formula	case	method	result
H-terminated Ge(111)	neutral Sb atom on Ge's site, surface supercell of 1.25 nm²	r²SCAN+rVV10	avg. Sb-host bond length (top atomic layer) 2.62 Å; average bond length between Sb in the second atomic layer and its host neighbors 2.62 Å; avg. Sb-host bond length (Sb in atomic layer 3) 2.63 Å; mean length of the Sb atom's bonds to the host (in the fourth atomic layer) 2.63 Å; mean length of the Sb atom's bonds to the host (in the eighth atomic layer) 2.62 Å; mean length of the Sb atom's bonds to the host (in the top atomic layer, without that site's H) 2.64 Å
chlorine-covered silicon (001) 2×1 surface	neutral Sb atom on Si's site, surface supercell of 2.36 nm²	r²SCAN+rVV10	average bond length between a Sb atom in the sixth atomic layer and its host neighbors 2.56 Å; mean length of the Sb atom's bonds to the host (in the ninth atomic layer) 2.55 Å; mean length of the Sb atom's bonds to the host (in the top atomic layer, without that site's Cl) 2.63 Å